crystal & symmetry & system & observed & theory & remark & result \\
\hline
hexagonal MoWS$_{2}$Se$_{2}$ & No. 187 & (0001)-plane biaxial strain: +3.6% & - & GFN1-xTB (tight binding) & without LO-TO splitting & highest Γ-point phonon frequency 377 cm^-1 \\
ZrSi5N8 & R-3m & - & - & PBEsol & - & C$_{13}$ 120.1 GPa; C$_{33}$ 497.7 GPa; C$_{44}$ 171.1 GPa; ν$_{VRH}$ 0.216; isotropic aggregate V$_{P}$ 10.66 km/s; aggregate shear-wave velocity V$_{S}$ 6.416 km/s \\
Sb2WO6 & Aea2 & - & - & LDA & doubtful & m$_{e}$* 1.34 m₀ \\
spinel cobalt orthotitanate & No. 227 & - & density 5.07 g/cm³ (spinel, X-ray density), a = 8.465 Å (inverse spinel) & PBEsol & - & density 5.324 g/cm^3; ⟨d$_{NN}$⟩ 1.898 angstrom; unit-cell parameter a 8.307 angstrom; mean distance d$_{avg}$ of the 6 nearest atoms from the Co site 2.056 angstrom \\
Mo$_{2}$WS$_{4}$TeSe & - & atomically thin sheet, biaxial strain ε$_{∥}$ = +1.5% & - & PBE & doubtful & E$_{vac}$ − E$_{VBM}$ 5.1 eV \\
monoclinic Al$_{2}$Ga$_{3}$InP$_{6}$ & No. 6 & uniaxially strained by +1% along [010] & - & PBE & - & unit-cell parameter a 5.546 angstrom; lattice constant b 3.981 angstrom; unit cell dimension c 11.85 angstrom; density 3.578 g/cm^3; ⟨d$_{NN}$⟩ 2.397 angstrom; shortest In–neighbor distance in the first coordination shell 2.533 angstrom \\
hexagonal Mg$_{7}$Cd & No. 187 & - & - & r2SCAN & doubtful & D(E) averaged from about 0.2 eV below to about 0.2 eV above E$_{F}$ 0.282 states/eV per atom \\
monoclinic Cu$_{2}$HgCa$_{3}$O$_{6}$ & No. 10 & - & - & SevenNet-0 (machine-learned potential) & - & Voigt–Reuss–Hill shear modulus 41.92 GPa; polycrystalline Young's modulus (Hill) 110.8 GPa \\